crystal; theory; remark; electron barrier height [eV]; hole barrier height [eV]
cubic platinum(100)/tetragonal strontium tungstate (001); r2SCAN+rVV10 with HSE06 band edges; this method failed a lab check: a barrier's change between two metals on one substrate; 2.00; 3.95